formula & case & functional & remark & result \\
\hline
HI on N(CH₃)₂-precovered Mo(110) (4.5 N(CH₃)₂/nm²) & 1.12 nm² cell & rev-vdW-DF2 & the layer rearranges into a higher form than its reference, and a lower one may exist & net charge of the adsorbed species by Bader analysis -0.22 e; ΔΦ (after minus before adsorption) 0.16 eV; largest harmonic frequency of the adsorbed species 1299 1/cm \\
Pt(PF₃) adsorbate on the Si-terminated (011) surface of PtSi (axis setting b < a < c) precovered with 12.7 Pt atoms per nm² & 1.58 nm² cell & rev-vdW-DF2 & the surface itself rearranges; the layer rearranges into a lower form than its reference; an adsorbed state may be short-lived; the layer is metastable & net charge of the adsorbed species by Bader analysis -0.16 e; ΔΦ (after minus before adsorption) 0.05 eV; largest harmonic frequency of the adsorbed species 851 1/cm \\
CoCp2 adsorbed on α-cristobalite SiO2(101) with 4.9 F per nm² & coverage 0.61 per nm², intact & r2SCAN+rVV10 & - & net charge of the adsorbed species by Bader partitioning 0.03 e; adsorbate-induced shift of the vacuum level -0.16 eV; absolute value of the Hirshfeld magnetic moment on the adsorbate 0.97 μ_B \\
H adatom on Ru(0001) at an hfac precoverage of 1.9×10¹⁴ cm⁻² & 1.59 nm² cell, hfac: hexafluoroacetylacetonate & rev-vdW-DF2 & - & net charge of the adsorbed species by Bader analysis -0.23 e; ΔΦ (after minus before adsorption) -0.01 eV; largest harmonic frequency of the adsorbed species 1110 1/cm \\
CHCCCHCHC* on O-precovered Rh(211), 5.6 O nm⁻² & 1.07 nm² cell & rev-vdW-DF2 & the layer rearranges into a higher form than its reference, and a lower one may exist; the search may have missed a lower arrangement of the layer & net charge of the adsorbed species by Bader analysis -0.73 e; ΔΦ (after minus before adsorption) -0.43 eV; largest harmonic frequency of the adsorbed species 3077 1/cm \\
GeH₄ on unpassivated GaAs(110) & coverage 0.74 per nm², intact & r2SCAN+rVV10 & - & net charge of the adsorbed species by Bader partitioning 0.02 e; adsorbate-induced shift of the vacuum level -0.30 eV \\
atomic H adsorbed on Ni-terminated δ-Ni2Si(100) (axes b < a < c) precovered with 2.9 CH2CHCH2 per nm² & 1.05 nm² cell & rev-vdW-DF2 & - & net charge of the adsorbed species by Bader analysis -0.23 e; ΔΦ (after minus before adsorption) 0.01 eV; largest harmonic frequency of the adsorbed species 1334 1/cm \\
HNMe2 adsorbed on bare zinc-blende ZnS(110) & coverage 0.82 per nm², intact & r2SCAN+rVV10 & - & net charge of the adsorbed species by Bader partitioning 0.11 e; adsorbate-induced shift of the vacuum level -0.77 eV \\